Computed values

Cr2 Hf1 Ru2 Ti2 Zr1 in P-4m2, no. 115 was studied in SevenNet-l3i5 (machine-learned potential), where its mean atomic volume equals 15.9 Å3/atom.
Pd1 Pt1 Tl1 Zr1 in F-43m, no. 216 was studied in OFR2, where its mean atomic volume equals 18.0 Å3/atom.
N2 O8 Sr1 Ti1 in C2/c, no. 15 (biaxial ε_∥ = -3.6%, (100) plane) was studied in CHGNet 0.3.0+D3(BJ) (machine-learned potential), where its mean atomic volume equals 11.0 Å3/atom.
Cd2Ge3O8 in C2/m (+1.2% uniaxial strain along [100]) was studied in PBEsol, where its mean atomic volume equals 11.5 Å3/atom.
Mg2Zn2S3Se in P3m1 was studied in PBEsol, where its mean atomic volume equals 21.7 Å3/atom.
Within r2SCAN, Ge1 Pt4 Si2 Sn1 Zr4 in Pm, no. 6 (-1.2% [001] uniaxial strain) is found to have a mean atomic volume of 19.7 Å3/atom.
Ag1 Ni1 Sr2 in P63/mmc, no. 194 was studied in MACE-MPA-0 (machine-learned potential), where its mean atomic volume equals 33.7 Å3/atom.
ε-FeSi in P213 (-1.5% biaxial strain in the (110) plane) was studied in PET-MAD-S 1.6 (machine-learned potential), where its mean atomic volume equals 10.5 Å3/atom.